When the (101) surface of TlAlPo2 [I4/mcm] (5.4 Å film) is calculated with LDA, the electron affinity is 3.62 eV.
When the Bi3S6Sc (001) surface [P21/m] (11.0 Å thick) is calculated with r²SCAN, the electron affinity is 3.65 eV.
We ran r²SCAN on a film, in (010) orientation, of Ca2O4V (around 14 Å in thickness, indices relative to the ordered structure's axes, outermost Ca exchanged for Sr) and found that its electron affinity is 0.89 eV.
When the Al2Ga3N3P2 (11-20) surface [R3m] (6.8 Å thick) is calculated with PBEsol, the electron affinity is 4.17 eV.
We ran r²SCAN+rVV10 on a free-standing 2D crystal of AlInSe3 (remark: doubtful) and found that its electron affinity is 4.98 eV.
When a film, in (010) orientation, of OsTe2 (ca. 13 Å thick, outermost tellurium exchanged for selenium) is calculated with MVS, the electron affinity is 4.58 eV.
When a free-standing 2D crystal of ordered Hf0.6Ti0.4S2 [C2/m] (2 layers thick) is calculated with LDA, the electron affinity is 5.93 eV.
We ran r²SCAN on the AuBa2BrO2 (11-20) surface [R-3m] (4.3 Å thick) and found that its electron affinity is 0.91 eV.
We ran PBEsol on the (001) surface of GeO2 [Pnma] (12.2 Å film) and found that its electron affinity is 6.71 eV.
We ran r²SCAN on the KLaS2 (11-20) surface [R-3m] (4.2 Å thick) and found that its electron affinity is 1.52 eV.
When the BaSe4TiZn (101) surface [P4/nbm] (9.6 Å thick) is calculated with r²SCAN, the electron affinity is 3.65 eV.
When the KTe (11-20) surface [P63/mmc] (8.3 Å thick) is calculated with N12, the electron affinity is 2.70 eV.
When the CdHg4Se3Te2 (100) surface [Imm2] (6.7 Å thick) is calculated with PBEsol, the electron affinity is 4.51 eV.
When the CSSc2 (11-20) surface [P63/mmc] (6.8 Å thick) is calculated with N12, the electron affinity is 2.95 eV.
We ran vdW-DF-C09 on a sheet of PtS2 and found that its electron affinity is 4.56 eV.
We ran r²SCAN on the Br6CdSbTl (11-20) surface [P312] (3.6 Å thick) and found that its electron affinity is 4.25 eV.
We ran PBEsol on the (010) surface of Ga3Al2N2Sb3 [Cm] (3.8 Å film) and found that its electron affinity is 3.67 eV.
We ran HSE06 on the (11-20) surface of Na2AgAuTe2 [P-6m2] (4.7 Å film) and found that its electron affinity is 2.79 eV.
We ran r²SCAN+SOC on the ordered HgS0.5Te0.5 (110) surface [I-42d] (6.6 Å thick) and found that its electron affinity is 4.32 eV.
When the Hg3SeTe4Zn2 (010) surface [Imm2] (6.6 Å thick) is calculated with HISS, the electron affinity is 3.77 eV.
When a sheet of Hf2SnS5Se is calculated with LDA, the electron affinity is 5.77 eV.
We ran LDA on the (100) surface of KPdH [Cmcm] (10.9 Å film) and found that its electron affinity is 2.74 eV.
When the AsIn4N3 (11-20) surface [P3m1] (3.7 Å thick) is calculated with HISS, the electron affinity is 3.52 eV.
We ran HSE06 on the Cl5Cs2Tl (100) surface [I4mm] (11.6 Å thick) and found that its electron affinity is 4.35 eV.